First-principles data

At the HSE06-D3(BJ)//r2SCAN+rVV10 level, the etch step (*Si)(*SiH)2Si(NH2) + HF(g) → (*Si)(*SiH)SiF(NH2) + *SiH2 (HF breaking the Si-Si chain bond) on H-terminated Si(110) (one H per surface Si atom) (simulation cell of 1.25 nm²) (remark: not checked against measurements) shows a reactant adsorption energy (negative if bound) of -0.51 eV, an E_rxn (product minus isolated reactants) of 0.04 eV and a net energy change from non-interacting reactants to product at the preferred site among those tested of -0.01 eV.

At the rev-vdW-DF2//r2SCAN+rVV10 level, the reaction O-SiHCl2* + OH → O-SiHCl(OH)* + Cl (ligand's substitution by a radical; following O-H* + SiHCl3 → O-SiHCl2* + HCl; the grafted Si is bonded to one O of the surface) on α-cristobalite SiO2(101) with single silanols (one OH per surface Si) at 4.9 per nm² (A = 1.63 nm² per surface cell) (remark: not checked against measurements; an electron probably moves on adsorption; the surface has already gained unpaired spins) shows an adsorption energy before reaction (negative if bound) of -1.37 eV.

At the rev-vdW-DF2//r2SCAN+rVV10 level, the etch step (*Ge)(*GeH)2GeI + HI(g) → (*GeH)2GeI2 + *GeH (HI breaking the Ge-Ge back bond) on H-terminated Ge(110) (one H per surface Ge atom) (simulation cell of 1.36 nm²) (remark: not checked against measurements) shows a reactant adsorption energy (negative if bound) of -0.23 eV.